Formula, Case, Theory, Remark, "Log10 of the backward rate constant in s⁻¹ (300 °C, per site at unit coverages)"
cyclo[CH(SiI2)CHCHCHCH]* → (Cp)* + SiI2* on the Ni/Si-terminated NiSi(010) surface (axes b < a < c), -, harmonic transition-state theory on RPBE//rev-vdW-DF2, "the barrier may be far too high, as the path may not begin at the reactant's lowest pose", 1.6
reaction Ru(PhEt)(chd)* → Ru(cyclo[C(CHCH3)CHCHCHCHCH])(chd)* + H* on Ru(0001), "PhEt: ethylbenzene, chd: 1,3-cyclohexadiene", harmonic transition-state theory on RPBE//rev-vdW-DF2, "an adsorbate's ring lies on the surface, and has nearly left its metal", -2.4
reaction N2* → 2 N* on Al/Cu-terminated θ-CuAl2(101), -, harmonic transition-state theory on r²SCAN+rVV10//rev-vdW-DF2, the same calculation in rev-vdW-DF2 missed its lab check on barriers; the surface itself rearranges, -13.4
the reaction Rh(cyclo[CH2CHCHCHCHCH])(MeCp)* → Rh(MeCp)* + cyclo[CH2CHCHCHCHCH]* on Rh(100), -, harmonic transition-state theory on RPBE//rev-vdW-DF2, "a ligand is bound by another atom than usual; an adsorbate's ring lies on the surface, and has nearly left its metal; the barrier may be too low, as DFT didn't follow the whole path", 4.8